DFT results

DFT (PBEsol) predicts that Ba2O5I in C2 (with the lattice vectors of Sr2O5I) has a lowest ω_opt(Γ) (< 0 if imaginary) of 66.49 cm⁻¹.
EAM (force field) gives MoAu5 intermetallic in Cmmm (remark: not the ground state) a lowest ω_opt(Γ) (< 0 if imaginary) of 67.68 cm⁻¹.
r2SCAN meta-GGA predicts that platinum zinc oxide (Pt3ZnO6) in Cmmm has a lowest ω_opt(Γ) (< 0 if imaginary) of 99.94 cm⁻¹, a κl,avg (300 K) of 23.19 W m⁻¹ K⁻¹ and an average κL at 300 K (isotopically pure) of 23.62 W m⁻¹ K⁻¹.
MACE-MPA-0 (machine-learned potential) predicts that rhombohedral NiF3 in R-3c has a lowest ω_opt(Γ) (< 0 if imaginary) of 105.1 cm⁻¹.
r2SCAN meta-GGA predicts that Cs2Sb2STe2Se in P1 (with the lattice vectors of Rb2Sb2STe2Se) has a lowest ω_opt(Γ) (< 0 if imaginary) of 16.11 cm⁻¹, an orientationally averaged electronic relative permittivity εr,∞ of 6.248 and a directionally averaged long-wavelength refractive index of 2.500.
DFT (PBEsol) gives cesium lithium phosphide (Cs3Li3P2) in R-3m a lowest ω_opt(Γ) (< 0 if imaginary) of 36.23 cm⁻¹, an orientationally averaged electronic relative permittivity εr,∞ of 6.055 and a directionally averaged long-wavelength refractive index of 2.461.
As measured, unstrained Lu (P63/mmc) has an electron–phonon coupling constant of 0.31. r2SCAN meta-GGA predicts that Lu in P63/mmc (+1% biaxial strain in the (11-20) plane) has a lowest ω_opt(Γ) (< 0 if imaginary) of 66.92 cm⁻¹, an EPC constant λ of 0.663 and an electron mean free path at 300 K of 2.216 nm.
DFT (PBEsol) predicts that scandium titanium oxide (Sc2Ti4O11) in C2/m has a lowest ω_opt(Γ) (< 0 if imaginary) of 107.4 cm⁻¹, an orientationally averaged electronic relative permittivity εr,∞ of 5.757 and a directionally averaged long-wavelength refractive index of 2.399.
HSEsol predicts that TaCu5Al4 in P4/mmm has a lowest ω_opt(Γ) (< 0 if imaginary) of 71.82 cm⁻¹.
r2SCAN meta-GGA gives indium gallium phosphide (InGa2P3) in Imm2 a lowest ω_opt(Γ) (< 0 if imaginary) of 81.65 cm⁻¹, a κl,avg (300 K) of 48.65 W m⁻¹ K⁻¹ and an average κL at 300 K (isotopically pure) of 50.46 W m⁻¹ K⁻¹.
PET-OMat-S+D3(BJ) (machine-learned potential) predicts that PtSe2I6 in P-1 (with the lattice vectors of PtSe2Br6) has a lowest ω_opt(Γ) (< 0 if imaginary) of 16.19 cm⁻¹.
PET-OMat-S (machine-learned potential) gives platinum cobalt nickel silicide (PtCoNi2Si2) in P4mm a lowest ω_opt(Γ) (< 0 if imaginary) of 101.4 cm⁻¹.
r2SCAN meta-GGA gives MnAlSn intermetallic in Pnma (+1.6% (001) biaxial strain, out-of-plane dimension fixed) a lowest ω_opt(Γ) (< 0 if imaginary) of 93.48 cm⁻¹.
HSEsol gives L12 Al3Ti (+4.5% shear, axes [110] and [001]) a lowest ω_opt(Γ) (< 0 if imaginary) of 265.6 cm⁻¹.
MACE-MPA-0 (machine-learned potential) gives BaLaZr2O5 in P4/mmm a lowest ω_opt(Γ) (< 0 if imaginary) of 53.73 cm⁻¹.
PET-MAD-S 1.6 (machine-learned potential) predicts that GaInB2N4 in Amm2 has a lowest ω_opt(Γ) (< 0 if imaginary) of 115.0 cm⁻¹.
DFT (PBEsol) gives bismuth molybdenum nitride (BiMoN3) in Cmcm a lowest ω_opt(Γ) (< 0 if imaginary) of -44.88 cm⁻¹.
EAM (force field) gives Pt3Pd intermetallic in I4/mmm (+3% (001) biaxial strain, out-of-plane dimension fixed) a lowest ω_opt(Γ) (< 0 if imaginary) of 76.37 cm⁻¹.
PET-OMat-S (machine-learned potential) gives Sr2Zn2GeSn in P-6m2 a lowest ω_opt(Γ) (< 0 if imaginary) of 38.80 cm⁻¹.
r2SCAN meta-GGA predicts that Al4In3P4As3 in R3m (under 4 GPa) has a lowest ω_opt(Γ) (< 0 if imaginary) of 33.10 cm⁻¹.
HSE06 hybrid DFT gives TaSb2N3 in P4/mmm a lowest ω_opt(Γ) (< 0 if imaginary) of -209.4 cm⁻¹.
MACE-MPA-0 (machine-learned potential) gives NbNi3Si4 in R3 a lowest ω_opt(Γ) (< 0 if imaginary) of 114.2 cm⁻¹.
r2SCAN meta-GGA gives FeGa2Si in P63/mmc (-3.6% biaxial strain in the (0001) plane) a lowest ω_opt(Γ) (< 0 if imaginary) of 111.4 cm⁻¹.
GFN1-xTB (tight binding) gives In4P2AsSb in I-42m a lowest ω_opt(Γ) (< 0 if imaginary) of 13.88 cm⁻¹.
DFT (PBEsol) gives sodium lithium titanium sulfide (NaLi3TiS4) in P-43m a lowest ω_opt(Γ) (< 0 if imaginary) of 101.2 cm⁻¹, an orientationally averaged electronic relative permittivity εr,∞ of 3.641, a directionally averaged long-wavelength refractive index of 1.908 and a ne − no of 0.000.
EAM (force field) predicts that TaAu5 intermetallic in C2/m (under 3 GPa) (remark: doubtful: it relaxed to a cell whose proportions differ from the given one's by over 8%) has a lowest ω_opt(Γ) (< 0 if imaginary) of 24.37 cm⁻¹.
vdW-DF3-opt2 predicts that BaSi2 in P4332 (+1.5% uniaxial strain along [001], other dimensions held) has a lowest ω_opt(Γ) (< 0 if imaginary) of 54.66 cm⁻¹.
PET-MAD-S 1.6 (machine-learned potential) gives InGaMgSe2Te2 in C2 a lowest ω_opt(Γ) (< 0 if imaginary) of 61.18 cm⁻¹.
MACE-MPA-0 (machine-learned potential) predicts that beryllium zinc cadmium telluride (BeZn2CdTe4) in P-42m has a lowest ω_opt(Γ) (< 0 if imaginary) of 42.77 cm⁻¹.
DFT (PBEsol) gives chalcopyrite AlAgSe2 (under 1 GPa) a lowest ω_opt(Γ) (< 0 if imaginary) of 20.14 cm⁻¹.
HISS predicts that ZrCdGa2 intermetallic in P4/mmm (under 1.5 GPa) has a lowest ω_opt(Γ) (< 0 if imaginary) of 119.4 cm⁻¹.
DFT (PBEsol) predicts that copper indium chloride (CuInCl4) in I-4 has a lowest ω_opt(Γ) (< 0 if imaginary) of 48.56 cm⁻¹.